Q: What does r2SCAN+rVV10 give for AgInS2 [P3m1]?
A: The ε2^inter(3 eV) is 3.4 and the ε2^inter(5 eV) is 5.8.

Q: What does DFT (r2SCAN) give for Al12MgY4 [Im-3m]?
A: The zz component of the Y electric-field-gradient tensor in its principal axis system is 3.99 ×10²¹ V/m², the electric field gradient asymmetry η at the yttrium nucleus is 0.00 and the zz component of the Mg electric-field-gradient tensor in its principal axis system is 0.00 ×10²¹ V/m².